Calculated properties

| formula | symmetry | system | functional | cell volume per atom [Å³/atom] |
|---|---|---|---|---|
| Zr$_2$CSn MAX phase | P6$_3$/mmc | -1.5% equibiaxial strain in (0001) | PBEsol | 17.3 |